Simulation summary

V4Se3S5 (space group Cm) by OFR2 -> density of electronic states g(E) within roughly 0.4 eV on either side of the Fermi level 0.623 states/eV per atom, electron spin polarization in an energy window around EF 49.07 %, largest atomic spin magnetic moment 1.086 μB
Mo2SeTe3, neutral Mo(Se) in a sheet, calculated in a cell of 36 atoms by HSE12 -> density of electronic states g(E) within roughly 0.4 eV on either side of the Fermi level 0.198 states/eV per atom
Ti-Nb-Zn-Sn compound TiNbZnSn (space group Pmmm), Sb(Sn), 1 out of 8 by HSE12 -> density of electronic states g(E) within roughly 0.4 eV on either side of the Fermi level 0.323 states/eV per atom
U4Te3O4 (space group I4/mmm) by r2SCAN (remark: doubtful: it relaxed to a cell whose proportions differ from the given one's by over 8%) -> density of electronic states g(E) within roughly 0.4 eV on either side of the Fermi level 0.834 states/eV per atom, electron spin polarization in an energy window around EF 99.86 %, largest atomic spin magnetic moment 2.439 μB
Sr2Ga2Ge (strontium gallium germanide) (space group C2/m), neutral V(Ge), calculated in a cell of 30 atoms by PBEsol -> density of electronic states g(E) within roughly 0.4 eV on either side of the Fermi level 0.498 states/eV per atom
Ta-W-Ru compound Ta2W2Ru (space group I4/mmm), neutral V(W), calculated in a cell of 25 atoms by LDA -> density of electronic states g(E) within roughly 0.4 eV on either side of the Fermi level 0.668 states/eV per atom
RuNi6Zn (space group P4/mmm), neutral Ni vacancy (next to 8 Ni, 2 Ru and 2 Zn), 32-atom cell by r2SCAN+rVV10 -> density of electronic states g(E) within roughly 0.4 eV on either side of the Fermi level 0.766 states/eV per atom, electron spin polarization in an energy window around EF -32.10 %, net magnetic moment of the simulation cell (spin only) 20.79 μB, largest atomic spin magnetic moment 1.669 μB
Sc2PtNiZn4 (space group Amm2) by mBEEF -> density of electronic states g(E) within roughly 0.4 eV on either side of the Fermi level 0.498 states/eV per atom
Mn2B (space group I4/mcm) by LDA -> density of electronic states g(E) within roughly 0.4 eV on either side of the Fermi level 0.979 states/eV per atom
Ti2TaB6 (titanium tantalum boride) (space group P-31m), neutral V(Ta), calculated in a cell of 54 atoms by optB88-vdW -> density of electronic states g(E) within roughly 0.4 eV on either side of the Fermi level 0.176 states/eV per atom
fluorite-type AuAl2, Nb(Au), 1 out of 8 by r2SCAN -> density of electronic states g(E) within roughly 0.4 eV on either side of the Fermi level 0.290 states/eV per atom
Nb5Se4 (niobium selenide) (space group I4/m) by optB88-vdW -> density of electronic states g(E) within roughly 0.4 eV on either side of the Fermi level 0.563 states/eV per atom
Sn2Si9C (space group P3m1), P(Si) (site 6 of 9), 1 out of 27 by r2SCAN -> density of electronic states g(E) within roughly 0.4 eV on either side of the Fermi level 0.207 states/eV per atom
Ti3Te (space group Pm-3n), neutral Te-on-Ti antisite, 32-atom cell by HSE06 -> density of electronic states g(E) within roughly 0.4 eV on either side of the Fermi level 0.800 states/eV per atom
Ca9Mg9Pd16Au2Si18 (space group P1), middle dopant pair by PBEsol -> density of electronic states g(E) within roughly 0.4 eV on either side of the Fermi level 0.417 states/eV per atom
Y10Ga3As3 (space group P-62m) by HSE06 -> density of electronic states g(E) within roughly 0.4 eV on either side of the Fermi level 0.453 states/eV per atom, isotropic shear modulus μ (Hill approximation) 51.52 GPa, Hill-averaged Young's modulus 124.3 GPa, single-crystal elastic constant C11 161.6 GPa, single-crystal elastic constant C12 42.12 GPa, single-crystal elastic constant C13 30.42 GPa
NbV2Sn2S10 (space group P-3m1), Sb substituting for Sn, 1 in 6 by rVV10 -> density of electronic states g(E) within roughly 0.4 eV on either side of the Fermi level 0.519 states/eV per atom, electron spin polarization in an energy window around EF 56.07 %, net magnetic moment of the simulation cell (spin only) 6.753 μB, largest atomic spin magnetic moment 1.158 μB
Zr3IrRhNiAl3 (space group P3), neutral Zr(Al), calculated in a cell of 27 atoms by PBEsol -> density of electronic states g(E) within roughly 0.4 eV on either side of the Fermi level 0.595 states/eV per atom
Ni7Ag2 (space group P-31m), neutral Ni vacancy (next to 6 Ag and 6 Ni), 27-atom cell by PBEsol -> density of electronic states g(E) within roughly 0.4 eV on either side of the Fermi level 1.431 states/eV per atom, electron spin polarization in an energy window around EF -63.29 %, largest atomic spin magnetic moment 0.671 μB
Ca-Ru-Zn compound Ca2RuZn3 (space group R-3m) by PBEsol -> density of electronic states g(E) within roughly 0.4 eV on either side of the Fermi level 0.512 states/eV per atom
Ca3AuAl3Ge2 (calcium gold aluminum germanide) (space group P31m) by r2SCAN+SOC -> density of electronic states g(E) within roughly 0.4 eV on either side of the Fermi level 0.174 states/eV per atom
HfZr2TiSi8 (hafnium zirconium titanium silicide) (space group Amm2), neutral Hf(Zr), calculated in a cell of 36 atoms by PBEsol -> density of electronic states g(E) within roughly 0.4 eV on either side of the Fermi level 0.273 states/eV per atom
Sn4S3SeTe4 (space group P3m1), Al(Sn) (site 1 of 4), 1 out of 12 by HSE12s -> density of electronic states g(E) within roughly 0.4 eV on either side of the Fermi level 0.218 states/eV per atom
La-Sc-Sn compound LaScSn6 (space group P4/mmm), neutral Sc(Sn) (next to 4 Sc and 8 Sn), calculated in a cell of 32 atoms by r2SCAN+D3(BJ)+SOC -> density of electronic states g(E) within roughly 0.4 eV on either side of the Fermi level 0.542 states/eV per atom